r²SCAN predicts that orthorhombic TiSnO4 (Cmmm) has a volumetric mass density of 5.67 g cm⁻³, an E_compound − E_competing phases of 25 meV per atom and a cohesive energy (E_coh) of 5.79 eV per atom.
r2SCAN+rVV10 gives trigonal Sc4Ge2As9 (P-3m1) an E_f of -0.78 eV per atom.
r²SCAN gives Fr3OI (Pm-3m) a volume of 43.5 A^3/atom.
r²SCAN gives orthorhombic MgGeO2 (Pca2_1) (non-spin-polarized) an E_f of -2.00 eV per atom.
r²SCAN predicts that rhombohedral BiCu3Fe4O12 (R-3) has a volumetric mass density of 6.86 g cm⁻³, an E_compound − E_competing phases of 16 meV per atom and a cohesive energy (E_coh) of 4.57 eV per atom.
r²SCAN gives orthorhombic VCrMn4Ge2C2 (Amm2) an E_f of -0.15 eV per atom.
r²SCAN predicts that Fe2Rh3Si (P4/nmm) has a volume of 13.1 A^3/atom.
r²SCAN predicts that cubic Mo2MnRu3Zn2 (Pn-3m) has a volumetric mass density of 10.08 g cm⁻³, an E_compound − E_competing phases of 45 meV per atom, a cohesive energy (E_coh) of 4.61 eV per atom and a D(EF) of 0.35 per eV per atom.